compound, symmetry, functional, result
ZrFe₄Ge₂, No. 58, r2SCAN with spin–orbit coupling, anisotropy constant K 0.35 MJ/m³; magnetic anisotropy energy (MAE) 0.055 meV per magnetic atom; μ₀H_a 0.77 T; magnetic hardness parameter 0.58; upper limit of the energy product 263 kJ/m³; spin magnetization μ₀M 1.15 T
LiCuAl₂S₄, No. 82, r2SCAN meta-GGA, cell volume per atom 18.9 Å^3/atom
SrMn₆Ge₆, No. 65, r2SCAN meta-GGA, elastic stiffness C44 40.8 GPa; elastic stiffness C55 54.5 GPa; elastic stiffness C66 33.6 GPa
In₂SnSe₅, No. 1, r2SCAN+rVV10, pressure derivative of the band gap -33.6 meV/GPa; calculated dE_g/d ln V 0.52 eV; calculated volume deformation potential of the minimum direct band gap 0.52 eV; bulk modulus B 15.5 GPa
Al₂AmBr₈, No. 13, r2SCAN+rVV10, VBM offset between the two spin channels 3.07 eV; spin splitting between the conduction band edges 0.25 eV
C₁₀H₁₆O₃, No. 4, HSE06 hybrid DFT, calculated minimum direct energy gap 5.83 eV; bandgap calculated with spin–orbit coupling (SOC) 5.79 eV
MnZrNbO₆, No. 102, r2SCAN+U, formation energy from the elements -2.96 eV per atom
Na₂SrPbF₆, No. 146, r2SCAN with spin–orbit coupling, spin-orbit-induced spin splitting in the valence band 2 meV; conduction-band spin splitting Δc 19 meV; CB spin-splitting coefficient α 0.22 eV Å
MnRhTiSe₄, No. 8, HSE06 hybrid DFT, calculated band gap 0.00 eV
Cu₃MgCr₄O₁₂, No. 204, r2SCAN+U, Fermi-level DOS projected onto Cu 3d orbitals (per eV per Cu atom) 0.088; Fermi-level DOS projected onto Cr 3d orbitals (per eV per Cr atom) 1.25; Fermi-level DOS projected onto O 2p orbitals (per eV per O atom) 0.38
FeSnWO₆, No. 15, r2SCAN+U, cell volume per atom 11.3 Å^3/atom
strontium triarsenide, No. 12, r2SCAN+rVV10, As 4s electron count per atom (filled states) 1.7; occupied As 4s band centre relative to the VBM -10.98 eV; As 4p electron count per atom (filled states) 3.7; occupied As 4p band centre relative to the VBM -3.23 eV